First-principles data

Task: estimate the r2SCAN result for near-interface oxygen vacancy in a-Al2O3/a-InGaZn4O7 (interface 1, depth 2.2 Å into a-InGaZn4O7, 4 zinc neighbors) (remark: one site in one model; a metastable level in HSE06; the glass itself may hold the carrier; a lower structure may be missing; the same calculation in HSE06 missed its lab check).
Answer: Fermi level above the amorphous InGaZn4O7 VBM at which charge states +2 and +1 have equal formation energy 1.25 eV

Task: estimate the r2SCAN result for an O vacancy with added N near the interface of amorphous HfO2 on amorphous InGaZn4O7 (1.8 Å into the amorphous InGaZn4O7 from interface 1) (remark: one site in one model; a metastable level in HSE06; the glass itself may hold the carrier; includes a wider rearrangement of the stack; its depth differs with its charge; the same calculation in HSE06 missed its lab check).
Answer: Fermi level above the amorphous InGaZn4O7 VBM at which charge states +2 and +1 have equal formation energy 1.23 eV and Fermi level above the amorphous InGaZn4O7 VBM at which charge states +1 and 0 have equal formation energy 1.16 eV